CoFeNiPt (space group Pmmm, #47), copper at the cobalt position, doped with 25% copper by PBEsol => lattice constant a 3.601 Å, lattice constant b 3.630 Å, lattice constant c 3.669 Å, mean distance from the doped site to its 12 nearest neighbours 2.588 Å, change in volume per atom 0.667 %
MnSe4Y2 (space group Fd-3m, #227), neutral interstitial copper atom, cell size N_atoms = 28 by r2SCAN+rVV10 (remark: doubtful: the moment doesn't fit the electron count, so bands are partly filled on this k-mesh) => net spin moment of the cell 19.78 μB, largest spin moment on one atom 4.453 μB
O7V2Y2 (space group Fd-3m, #227), iron at the vanadium position, on 1 of 8 sublattice sites by r2SCAN => substitution energy 3.10 eV
NbCrN (space group P4/nmm) by r2SCAN-L (remark: doubtful: it includes the strain energy of another functional's geometry) => energy of formation -0.84 eV per atom
Bi2GaIn (space group I-42d, #122), (110)-oriented surface, 4.6 Å thick film by r2SCAN+rVV10 => calculated smallest direct gap 1.245 eV
Pt3S2Se3Te (space group Cm, #8), 2D sheet, 1L by PET-MAD-S 1.6 (machine-learned potential) (remark: doubtful: it includes the strain energy of another functional's geometry) => energy of formation -0.42 eV per atom
HfMg2O4 (space group C2/m, #12), (100)-oriented surface, 5.3 Å thick film by HISS+SOC => electron affinity 1.45 eV
Al8PAs5Sb2 (space group Cm), neutral Al vacancy (site 5 of 8), 32-atom cell by r2SCAN+D3(BJ)-ATM => calculated widest gap near the Fermi level 0.429 eV, calculated gap between filled and empty levels 0.000 eV
MnSnSe4 (space group P2/m) by PBEsol+SOC => net moment 0.47 μB per atom
Al5InSb6 (space group Pm, #6), neutral antimony vacancy (site 4 of 6), 24-atom simulation cell, with respect to the elemental phases by PET-OMat-S (machine-learned potential) => defect formation energy 2.80 eV
Pt3S2O2 (space group P4232) by PBEsol (remark: doubtful) => density of states within about 0.4 eV of the Fermi level 0.890 states/eV per atom
MoSeTe (space group Pnnm, #58) by rVV10 => mean electron mass 0.55 electron masses
Sc3Se2Si (space group C2/c, #15), neutral scandium vacancy (site 1 of 2), cell size N_atoms = 36 by r2SCAN+D3(BJ)-ATM => density of states within about 0.4 eV of the Fermi level 0.238 states/eV per atom
Ga2GeO5 (space group Pnnm, #58) by r2SCAN => energy of formation -1.97 eV per atom
GaAl3N2As2 (space group Pm), neutral N vacancy (next to 4 Al), 32-atom cell by LDA => density of states within about 0.4 eV of the Fermi level 0.118 states/eV per atom
InMg3Pd (space group C2/m, #12) by r2SCAN => density of states within about 0.2 eV of the Fermi level 0.267 states/eV per atom
Al2BP3 (space group Imm2, #44), (100)-oriented surface, 7.2 Å thick film by HSE12s => calculated band gap 1.58 eV
AlIrMo5Ru (space group Pmm2, #25), neutral molybdenum vacancy (site 1 of 3), 32-atom simulation cell, with respect to the elemental phases by PET-OMat-S (machine-learned potential) => defect formation energy 2.65 eV
Ba3TiFe2O9 (space group P-3m1) by HSE06 => calculated gap between filled and empty levels 0.083 eV, largest spin moment on one atom 3.758 μB
Br6Fr2ScTl (space group Fm-3m, #225), neutral scandium-on-bromine antisite, 30-atom simulation cell, with respect to the elemental phases by HSE06 (remark: doubtful: it includes the strain energy of another functional's geometry) => defect formation energy 6.07 eV
Ge6Se8Sn, arsenic at the selenium position (site 4 of 4) in a sheet, on 1 of 16 sublattice sites by PBEsol => lattice constant a 9.044 Å, lattice constant b 9.112 Å, height between the outermost atoms 3.344 Å, mean distance from the doped site to its 3 nearest neighbours 2.576 Å, change in area per atom -0.433 %
F5LaMn (space group C2/c, #15) by HSE12 (remark: not the ground state) => calculated widest gap near the Fermi level 5.682 eV, calculated gap between filled and empty levels 5.682 eV, largest spin moment on one atom 4.439 μB
N6YZr5 (space group C2/m, #12), (010)-oriented surface, 14.6 Å thick film by HSE06 (remark: doubtful: it includes the strain energy of another functional's geometry) => surface energy 3.01 J/m²
InScSe2 (space group R-3m, #166), (11-20)-oriented surface, 9.6 Å thick film by r2SCAN => ionization potential 4.18 eV
CrNb (space group Pm-3m, #221), (110)-oriented surface, 10.8 Å thick film by HSE06 => calculated band gap 0.00 eV
rutile SnO2 (space group P42/mnm), Zr substituting for Sn, 1 in 16 by PBEsol => substitution energy -4.89 eV
MgTe5Zn4 (space group I-4m2, #119), cadmium at the zinc position (site 1 of 2), on 1 of 12 sublattice sites by r2SCAN => lattice constant a 4.385 Å, lattice constant c 31.19 Å, mean distance from the doped site to its 4 nearest neighbours 2.815 Å, change in volume per atom 1.417 %
CrH6Na3 (space group R-3, #148), manganese at the chromium position, on 1 of 7 sublattice sites by r2SCAN => substitution energy 0.55 eV
Hf2VZn (space group P4/mmm, #123), neutral zinc-on-hafnium antisite, cell size N_atoms = 32 by PBEsol+DMFT => largest lasting moment of a d shell in the paramagnet 1.557 μB, largest instantaneous moment of a d shell 2.359 μB
cubic Laves phase Cr2Nb, tin at the niobium position, on 1 of 8 sublattice sites by LDA (remark: doubtful: it includes the strain energy of another functional's geometry) => substitution energy 0.04 eV
Au3SrZn2 (space group P6/mmm, #191) by PBEsol => energy of formation -0.46 eV per atom
Ga3PAs2 (space group P3m1), neutral As vacancy (site 1 of 4), 36-atom cell by B1WC (remark: doubtful: the step to a band edge, which was taken from another method's bands, may not hold here) => calculated gap between filled and empty levels 0.000 eV